First-principles data

formula, case, theory, remark, core-level Si 2p binding-energy shift (relative to the same atom without the defect) [eV]
Si3N4 layer on the (001) surface of silicon, Si atom (bonded to 4 N at 1.72 to 1.78 Å; 3.5 Å from the defect's centre; 3.5 Å into the amorphous Si3N4 from the interface) at interstitial H (charge -1; 1.1 Å into the amorphous Si3N4 from the interface) in a stack, r²SCAN ΔSCF on HSE06 geometries, atoms' shifts narrowly missed their lab check; one small model of the interface; the frozen core made Si's shifts 12% too large in test molecules, -0.36